Calculated properties

Crystal & Theory & Remark & Schottky barrier height for electrons [eV] & Schottky barrier height for holes [eV] \\
\hline
Er/GaN(10-10) & r2SCAN with HSE06 band edges & this method failed its lab check; 4f levels left out & 0.66 & 2.49 \\